{"formula": "aqueous deprotonation step [Te(C6H5O7)(OH)4]⁻ → [TeO(C6H5O7)(OH)3]²⁻ + H⁺", "case": "ligand, in any protonation state: citrate", "xc": "r2SCAN-D4/SMD//B3LYP-D4 with 12 explicit outer waters", "remark": "the same calculation in ωB97M-V/SMD missed its lab check; the method's mean absolute error on like measurements is 2.6 log units", "−log Ka at 25 °C": 2.7}
{"formula": "acid dissociation [Fe(C3H2O4)(H2O)4] ⇌ [Fe(C3H2O4)(OH)(H2O)3]⁻ + H⁺ in water", "case": "ligand, in any protonation state: malonate", "xc": "r2SCAN-D4/SMD//B3LYP-D4 with 12 explicit outer waters", "remark": "the same calculation in ωB97M-V/SMD missed its lab check; the method's mean absolute error on like measurements is 2.6 log units", "−log Ka at 25 °C": 7.5}
{"formula": "the aqueous equilibrium [Cu(C3H4N2)2(H2O)4]²⁺ ⇌ [Cu(C3H4N2)2(OH)(H2O)2]⁺ + H2O + H⁺", "case": "ligand, in any protonation state: pyrazole", "xc": "PBE0-D3(BJ)/SMD//B3LYP-D4 with 12 explicit outer waters", "remark": "the same calculation in ωB97M-V/SMD missed its lab check; the method's mean absolute error on like measurements is 2.2 log units", "−log Ka at 25 °C": 4.7}
{"formula": "acid dissociation [Ca(C6H6O7)(H2O)5] ⇌ [Ca(C6H5O7)(H2O)5]⁻ + H⁺ in water", "case": "ligand, in any protonation state: citrate", "xc": "LC-ωPBE-D3(BJ)/SMD//B3LYP-D4 with no outer waters and a literature proton hydration energy", "remark": "the same calculation in ωB97M-V/SMD missed its lab check; the method's mean absolute error on like measurements is 4.1 log units", "−log Ka at 25 °C": 8.6}